Computed values

At the r2SCAN+rVV10//rev-vdW-DF2 level, the reaction CH3OH* → CH3O* + H* on Ru(0001) precovered with 1.3 cod per nm² (1.59 nm² cell, cod: 1,5-cyclooctadiene) (remark: the same calculation in rev-vdW-DF2 missed its lab check on clean surfaces' barriers; the clean surface's cell may differ in width) shows a transition-state destabilization relative to the clean surface, both energies referenced to the gas (positive = less stable) of -0.01 eV.
According to r2SCAN+rVV10//rev-vdW-DF2, SiH4* → SiH3* + H* on Mo(321) precovered with 5.4 Si/nm² (in-plane cell area 1.11 nm²) (remark: the same calculation in rev-vdW-DF2 missed its lab check on clean surfaces' barriers; the clean surface's value is doubtful) has a transition-state destabilization relative to the clean surface, both energies referenced to the gas (positive = less stable) of 0.78 eV.
According to optB88-vdW//rev-vdW-DF2, the reaction Ir(C2H4)2(Cp)* → Ir(C2H4)(Cp)* + C2H4* on Ir(211) precovered with 7.7 O per nm² (in-plane cell area 1.82 nm²) (remark: the same calculation in rev-vdW-DF2 missed its lab check on clean surfaces' barriers; the clean surface was searched harder than the layer; it binds differently on the clean surface; the clean surface's value is doubtful) has a transition-state destabilization relative to the clean surface, both energies referenced to the gas (positive = less stable) of 3.01 eV.